- hydrogen-covered silicon (001)-2×1 surface with its in-plane lattice parameter changed by +1.5%, reaction SiH2(g) + H* → SiH3* (insertion in a surface bond) at a surface Si atom, in-plane supercell area 2.44 nm²: ωB97M-V//r2SCAN+rVV10 (remark: not checked against measurements; a structure isn't fully relaxed) reaction energy (from the separated reactants to the product) -2.68 eV
- Zr in place of Hf at the head-to-tail 90° domain wall on (011) in polar orthorhombic (Pca21) HfO2, a twin that exchanges b and c, by the operation (a,c,b), charge 0, defect at (0.5, 0.5, 0) of the non-polar parent's cell, one defect per 74 Å² of wall: PBEsol on r2SCAN+rVV10 geometries (remark: not checked against measurements) binding energy to the wall (positive if they attract) 0.044 eV, size of its energy difference between the two domains 0.000 eV
- dissociative electron attachment to gas-phase TeBr2 yielding TeBr⁻ + Br: CCSD(T)//ωB97X-D3(BJ) (remark: not checked against measurements) thermochemical threshold energy at 0 K -0.36 eV
- zinc-blende Si0.5Ge0.5 in F-43m, vacancy-hydrogen pair (V_Si–H_i), an ordered alloy, charge -2, spin 1/2, about Cs symmetry, nucleus: Si with 4 Ge at 2.40 Å, 6.22 Å from the atom with the most spin, mean of 2 alike: PBEsol on HSE06 geometries net spin on the atom (in its Voronoi cell) 0.009 electrons
- a-In–Ga–Zn–O with cation ratio In:Ga:Zn = 2:1:1, Ga atom (bonded to 4 O; 3.89 Å from the defect) at interstitial H (charge -1; as H on metal; nearest metals Zn at 1.6 Å, Ga at 1.8 Å, In at 3.0 Å, In at 3.2 Å and Zn at 3.3 Å): LAK on r2SCAN geometries (remark: such values missed their lab check; a learned potential made the glass; usually not the lowest form at this charge) quadrupole coupling C_Q of ⁷¹Ga -8.5 MHz
- CH2OH(ads) → CHOH(ads) + H(ads) on Al-terminated γ-TiAl(110): rev-vdW-DF2 (remark: this method missed its lab check) activation barrier from the adsorbed reactant 0.89 eV
- amorphous Si3N4 with 4.3 NH2 and 4.3 NH per nm², reaction Mo(cht)(CO)3 → Mo(cht)(CO)2* + CO (Mo(cht)(CO)3 = tricarbonyl(cycloheptatriene)molybdenum) at a full inhibitor layer of acetylacetone (enol) (bound by Hacac + NH2* → C5H7O2* + NH3; 3.4 per nm²), 1.16 nm² cell, gas at 10 Pa: transition-state theory on HSE06-D3(BJ)//r2SCAN+rVV10 (remark: not checked against measurements; from a constrained structure, not a true saddle; its edge-sharing tetrahedra may be unusually reactive; one patch of a glass that a learned potential made; the slab has a lower form; with estimated vibrations) log10 of the rate constant of the reaction from the adsorbed state in s⁻¹ (250 °C) -48.8
- 4H-carborundum, chlorine-nitrogen pair (Cl_C–N_C), 4H, q = 0, C site (4 × Si at 1.88–1.90 Å): DFT-r2SCAN (remark: such values missed their lab check) initial-state C 1s binding-energy shift from the perfect crystal (one atom 3.9 Å from the defect's centre) 0.36 eV, initial-state C 1s binding-energy shift from the perfect crystal (one atom 4.0 Å from the defect's centre) -0.01 eV, initial-state C 1s binding-energy shift from the perfect crystal (one atom 4.1 Å from the defect's centre) 0.13 eV, initial-state C 1s binding-energy shift from the perfect crystal (one atom 4.5 Å from the defect's centre) -0.05 eV
- NbAs in I41md, free-standing 0.59 nm thick (001) film, 4 atomic layers, unlike faces with the top one Nb-terminated, with 8.3 F atoms/nm² adsorbed in an ordered layer on the top face, 300 K, current along the more conductive in-plane <100> axis: RPBE on rescaled r2SCAN geometries (remark: not checked against measurements; functionals differ widely on its moments) ballistic conductance per width 5.42 G₀/nm, ballistic conductance per cross-sectional area 0.708 ×10¹⁵ S/m², ratio to the bulk's ballistic conductance per area 13.2, ratio to the bulk's conductivity (at the same constant relaxation time) 10.5, ratio to the clean film's ballistic conductance (along the same crystal direction) 1.97
- tungsten silicide, (2 1 -1)-oriented surface, C11b structure, unreconstructed, vicinal to (110), lowest-energy edge termination in PBEsol at midway chemical potentials, whose least coordinated atom is Si with 5 neighbours, stoichiometric: LDA on rescaled PBEsol geometries (remark: not checked against measurements) work function 4.79 eV
- orthorhombic hafnium monosilicide in Pnma, Hf randomly substituted for Si, 6.2 defects per 100 lattice sites, i.e. 12% of the Si sublattice: DFT-PBEsol density of states at the Fermi level 0.49 states/(eV atom)
- α-cristobalite SiO2(101) with 4.9 single silanols per nm², N atom (in a molecule with no bond to the surface; bonded to H and 2 C; accepting an H bond from O) of intact adsorbed HNMe2, coverage 0.61 per nm²: r2SCAN ΔSCF on r2SCAN+rVV10 geometries (remark: not checked against measurements) core-level N 1s binding-energy shift (relative to N bonded to H and 2 C in gaseous HNMe2) 0.35 eV, initial-state part of the N 1s shift (relative to N bonded to H and 2 C in gaseous HNMe2) 1.35 eV, final-state (screening) part of the N 1s shift (relative to N bonded to H and 2 C in gaseous HNMe2) -1.00 eV
- oxygen vacancy near the a-Al2O3/a-InGa3Zn2O8 interface, 1.3 Å into the amorphous Al2O3 from interface 2, total charge +2, reaction: H in the O vacancy + H on a nearby anion → the vacancy + H2: HISS (remark: one path at one site in one model; not checked against measurements) reverse barrier 0.48 eV
- formation of F⁻ and neutral TiF3(py) by DEA to TiF4(py) in the gas phase, py: pyridine: PBE0-D3(BJ)//ωB97X-D3(BJ) (remark: not checked against measurements) thermochemical threshold energy at 0 K 1.97 eV
- isolated system of one neutral boron atom and one neutral silver atom, lowest state found, E(AB) − E(A) − E(B): scalar-relativistic MP2 (remark: not checked against measurements) interaction energy (0.9 Å apart) 57.03 eV, interaction energy (1 Å apart) 33.73 eV, interaction energy (1.1 Å apart) 19.99 eV, interaction energy (1.2 Å apart) 11.56 eV, interaction energy (1.3 Å apart) 6.217 eV, interaction energy (1.4 Å apart) 2.776 eV
- amorphous InGaZnO4 (cooled at 3 K/ps), O atom (bonded to 1 In and 2 Ga; 2.77 Å from the defect) at interstitial H (charge -1; as a hydroxyl; nearest metals Ga at 2.3 Å, Ga at 2.5 Å, In at 2.7 Å, In at 2.9 Å and Ga at 2.9 Å): DFT-r2SCAN (remark: not checked against measurements; a learned potential made the glass; it may ionize in a larger cell; metals trap two of the electrons, and in HSE06 such forms are almost never as stable as charge +1; includes a lasting rearrangement of the glass; without the cell's charged background, about 0.2 eV higher per unit of positive charge; with the core hole its sign may differ) initial-state O 1s binding-energy shift (relative to its element's mean in the defect-free film) 0.23 eV, initial-state O 1s binding-energy shift (relative to the same atom without the defect) -0.14 eV
- Ti-doped polar orthorhombic ZrO2 (Pca2₁) with Ti on 6.25% of cation sites, unstressed, one Zr30Ti2O64 special quasi-random structure, single-domain, long axis labelled 1, positive 3 along the polarization relative to the fluorite parent phase: DFT-r2SCAN (remark: not checked against measurements) piezoelectric constant d33 -2.6 pm/V, piezoelectric constant d31 -9.8 pm/V, piezoelectric constant d32 -3.7 pm/V, piezoelectric constant d15 -8.0 pm/V, piezoelectric constant d24 7.8 pm/V, piezoelectric constant d33,f of a clamped film (along c) -5.51 pm/V
- clean ruthenium (0001) surface, reaction Ru(tmm)(CO)3 → C7H5O3Ru* + H* (by C-H scission; Ru(tmm)(CO)3 = tricarbonyl(trimethylenemethane)ruthenium) at a full inhibitor layer of trimethoxy(propyl)silane (bound by Si(nPr)(OMe)3 → SiC6H15O3* + ½ H2; 1.9 per nm²), A = 1.57 nm², P = 10 Pa: transition-state theory on optB88-vdW//r2SCAN+rVV10 (remark: not checked against measurements; an unconfirmed saddle; assumes that the H is carried off; the inhibitors move aside, over an unknown barrier; with estimated vibrations) log10 of the net rate per site in s⁻¹, ignoring competing reactions (150 °C) -3.7, log10 of the net rate per site in s⁻¹, ignoring competing reactions (250 °C) -3.2, log10 of the net rate per site in s⁻¹, ignoring competing reactions (350 °C) -2.9
- amorphous Ta2O5 with 4.7 OH per 100 Å² of surface, bis(ethylcyclopentadienyl)ruthenium adsorbed on a full inhibitor layer of (dimethylamino)trimethylsilane (bound by SiMe3(NMe2) + H* → SiC3H9* + C2H7N; 3.9 per nm²), less one molecule per cell,, in-plane cell area 1.27 nm²: transition-state theory on ωB97M-V//r2SCAN+rVV10 (remark: not checked against measurements; crowded by its periodic images; one patch of a glass that a learned potential made; the slab has a lower form; with estimated vibrations) Arrhenius activation energy of molecular desorption (250 °C) 0.69 eV, log10 of the rate constant of molecular desorption in s⁻¹ (150 °C) 10.0, log10 of the rate constant of molecular desorption in s⁻¹ (250 °C) 11.6, log10 of the rate constant of molecular desorption in s⁻¹ (350 °C) 12.6
- non-crystalline Al2O3 layer over a non-crystalline InGaZnO4 underlayer, O atom (bonded to 2 Al at 1.76 to 1.84 Å and 1 Zn at 2.03 Å; 0.3 Å into the amorphous Al2O3 from the interface) in a stack: DFT-HSE06 (remark: one small model of the interface) intrinsic-atomic-orbital (IAO) charge of O (ground state) -0.98 e
- hydroxylated (010) face of β-phase Ga2O3 with singly coordinated OH at 5.8 nm⁻² and bridging OH at 5.8 nm⁻², band of the torsion of OH bonded to Ga (the higher in wavenumber of 2 such; 2 modes per cell), 1.4 nm² per periodic cell: r2SCAN+rVV10 (remark: noisy force constants) share of the named motion in the band 74 %
- Ge at the Σ3 symmetric tilt boundary with (111) boundary plane and [1-10] tilt axis in fcc Cu, replacing Cu at the grain-boundary plane, solute density 1/0.66 nm⁻²: DFT-r2SCAN (remark: this method missed its lab check) segregation energy from a substitutional site in bulk Cu (negative if bound) -0.01 eV
- rutile titania, copper dopant on a titanium site (Cu_Ti), charge 0, spin 3/2, about C1 symmetry, nucleus: Cu with 6 O at 1.96 to 1.99 Å, part of the defect and with the most spin: PBEsol on HSE06 geometries (remark: a lower, rearranged state exists) net spin on the atom (in its Voronoi cell) 0.907 electrons
- EtSH adsorbed on bare Pd(111), coverage 0.95 per nm², intact: r2SCAN+rVV10 (remark: this method missed its lab check) adsorption energy (negative if bound) -1.57 eV